[HSE03] Y3RhGe3 (space group P-1), neutral Ge vacancy (next to 1 Ge, 1 Rh and 7 Y), 28-atom cell: electronic DOS in a window of about ±0.4 eV centered on the Fermi energy = 0.530 states/eV per atom
[SOGGA] Mn2FeSi (space group I4/mmm) (remark: doubtful): electronic DOS in a window of about ±0.4 eV centered on the Fermi energy = 0.923 states/eV per atom, spin polarisation near the Fermi level = 73.86 %, largest local magnetic moment (spin contribution) = 2.367 μB